Calculated properties

Task: estimate the MACE-MPA-0 (machine-learned potential) result for Ca2BiSbO6 in R-3.
Answer: elastic constant C44 55.50 GPa, Poisson's ratio (Hill average) 0.294, longitudinal speed of sound in a polycrystal 5.812 km/s, transverse speed of sound in a polycrystal 3.139 km/s and elastic Debye temperature 427.7 K

Q: What does LAK give for FeAg3F7 in Cmmm?
A: The net magnetic moment is 0.36 μB per atom.

Task: estimate the DFT (r2SCAN) result for FrKLaAgCl6 in F-43m.
Answer: mean electron effective mass 0.74 electron masses

Task: estimate the vdW-DF2 result for C4H8N10O8 in P-1 (+3% biaxial strain in the (001) plane).
Answer: calculated band gap 2.64 eV

Task: estimate the hybrid DFT (HSE06) result for Fe₂NbZrP₂ in #31 (+1.5% [001]/[010] shear strain).
Answer: calculated band gap 0.00 eV

Task: estimate the DFT-PBEsol result for HgCd₂Mg₃Se₆ in #156 (at 8 GPa).
Answer: hole mass (harmonic mean over directions) 0.335 m_e

Task: estimate the DFT (r2SCAN) result for ordered PbSe₀.₇₅Te₀.₂₅ in #13.
Answer: calculated band gap 0.71 eV

Q: What does DFT-PBEsol give for SnZrS₂Se₂ in #8?
A: The formation energy is -0.87 eV per atom.

Q: What does rigid-ion Morse (force field) give for ZrNiO₃ in #148 (remark: without LO-TO splitting)?
A: The highest zone-center phonon frequency is 789 cm⁻¹.

Task: estimate the SevenNet-0 (machine-learned potential) result for CeNi2In in Fm-3m.
Answer: lowest optical phonon at the zone centre (negative if imaginary) 41.77 cm⁻¹

Q: What does WC give for LaOsAl4 in Pmma (+2.4% biaxial strain in the (010) plane)?
A: The calculated band gap is 0.00 eV.

Task: estimate the hybrid DFT (HSE06) result for A15 PtNb₃ (-3% isotropic strain within the (110) plane).
Answer: density of states within about 0.2 eV of the Fermi level 0.896 states/eV per atom, energy relative to the unstrained cell 35.88 meV/atom and mean in-plane stress, positive in tension -11.63 GPa

Task: estimate the hybrid DFT (HSE06) result for Cd3Mg2STe4 in Cm.
Answer: calculated band gap 1.97 eV

Task: estimate the hybrid DFT (HSE06) result for 4H-ZnS in P63mc (+5.4% shear strain between [0001] and [1-100]).
Answer: calculated band gap 3.22 eV
When unstrained ZnS (4H, P63mc) is measured, the band gap is 3.85 eV.

Task: estimate the hybrid DFT (HSE06) result for Au₂U in #65 (+1% isotropic strain within the (001) plane).
Answer: density of states within about 0.4 eV of the Fermi level 0.592 states/eV per atom, energy relative to the unstrained cell 3.490 meV/atom and mean in-plane stress, positive in tension 2.681 GPa

Task: estimate the mBEEF result for Pt4S in P-421c (remark: doubtful: it includes the strain energy of another functional's geometry).
Answer: formation energy 0.22 eV per atom

Task: estimate the HSEsol result for CdSn4S2Te3 in I4/mmm.
Answer: calculated band gap 0.00 eV

Q: What does PBEsol+DMFT give for GaNi₂Co in #123?
A: The largest lasting moment of a d shell in the paramagnet is 0.882 μB, the largest instantaneous moment of a d shell is 1.572 μB and the mass enhancement of the quasiparticles is 2.236.

Task: estimate the r2SCAN+rVV10 result for HfZrVTe6 in Cm.
Answer: formation energy -0.81 eV per atom

Q: What does DFT-PBEsol give for In₂PdLaSi in #107?
A: The formation energy is -0.66 eV per atom.

Q: What does DFT-PBEsol give for Ru2Co3PtAl6 in P4/mmm?
A: The transverse speed of sound in a polycrystal is 3.524 km/s and the elastic Debye temperature is 504.4 K.

Task: estimate the hybrid DFT (HSE06) result for CdZnSr₄O₆ in #12 (at 4 GPa).
Answer: longest distance from Zn to its first shell of neighbours 2.119 Å and change in volume -4.038 %

Q: What does PET-OMat-S (machine-learned potential) give for InScSr₂Te₄ in #10?
A: The formation energy is -1.22 eV per atom.

Q: What does hybrid DFT (HSE06) give for Mg₁₀N₄SeS₃ in #1?
A: The calculated smallest direct gap is 2.343 eV, the shear modulus (Hill average) is 45.28 GPa, the Young's modulus (Hill average) is 116.3 GPa, the Poisson's ratio (Hill average) is 0.284, the longitudinal speed of sound in a polycrystal is 7.192 km/s and the transverse speed of sound in a polycrystal is 3.951 km/s.

Task: estimate the rev-vdW-DF2 result for Pd₂Te₃ in #166.
Answer: volume 23.8 Å³ per atom

Task: estimate the DFT (r2SCAN) result for GaHf₄GeSi₂ in #187.
Answer: calculated band gap 0.00 eV

Task: estimate the DFT (r2SCAN) result for MnCrHf₂ in #225 (uniaxial [111] strain of -3%, laterally clamped).
Answer: calculated band gap 0.00 eV

Task: estimate the hybrid DFT (HSE06) result for HgMnCl6 in C2/m.
Answer: calculated band gap 1.39 eV

Task: estimate the SevenNet-l3i5 (machine-learned potential) result for Ni2InCuSn4 in P-3m1.
Answer: lowest optical phonon at the zone centre (negative if imaginary) 43.97 cm⁻¹

Task: estimate the r2SCANh result for Al₄SrBaS₄Se₄ in #21.
Answer: calculated smallest direct gap 4.453 eV

Q: What does r2SCAN+SOC give for W2Ru5Ni in Amm2 (+2% biaxial strain in the (001) plane, other dimensions held) (remark: doubtful: the average over energy may be far from the value at the Fermi level itself, and can even change the other way)?
A: The density of states within about 0.2 eV of the Fermi level is 0.692 states/eV per atom.

Q: What does PBEsol+DMFT give for TaMoFe4 in P-3m1 (+2.4% biaxial strain in the (0001) plane)?
A: The largest lasting moment of a d shell in the paramagnet is 0.598 μB, the largest instantaneous moment of a d shell is 1.909 μB and the mass enhancement of the quasiparticles is 1.630.